Computed values

[HSE06 on r²SCAN+rVV10 geometries] chlorine-doped γ-InSe, R3m, with Cl substituting for 6.25% of the Se atoms (1.1×10²¹ /cm³), bulk layered crystal, charge-neutral dopants in a periodic supercell, site adjacent to 3 In (upper half of its layer in z), lattice of the undoped host from r2SCAN+rVV10, spin-orbit omitted (remark: not checked against measurements): host-core-aligned shift of the valence band maximum (VBM) with doping = -0.137 eV, band-unfolding weight of the VBM state = 93 %, Cl-projected weight of the valence-band edge = 2.6 %
[r²SCAN+rVV10] wurtzite Al0.75Sc0.25N co-doped with Mg (8.33% of cation sites) and Si (8.33% of cation sites), no applied stress, one quasirandom Al28Sc12Si4Mg4N48 supercell, lowest-energy route found for polarity inversion of 48 f.u., path unconstrained: volume per cation at the transition state = 22.59 Å3, c/a ratio in the transition-state geometry = 1.496, calculated E_g (at the transition state) = 2.88 eV
[ωB97X-D3(BJ)] gaseous Ru(NH2)3F2: permanent electric dipole moment (μ) = 0.16 D
[DFT (r2SCAN)] Mo [Im-3m], cleavage through a sheet of W on Mo sites in the (100) plane, 2.52 W per nm² or 1 per 4 primitive cells of the plane, neutral cell, cut between atomic planes 1.58 Å apart (remark: r2SCAN probably overstates the clean faces' magnetism): rigid decohesion energy at an opening of 0.25 Å = 0.433 J/m2, rigid decohesion energy at an opening of 0.45 Å = 1.190 J/m2, rigid decohesion energy at an opening of 0.65 Å = 2.064 J/m2, rigid decohesion energy at an opening of 0.9 Å = 3.148 J/m2, rigid decohesion energy at an opening of 1.4 Å = 4.937 J/m2, rigid decohesion energy at an opening of 2.2 Å = 6.594 J/m2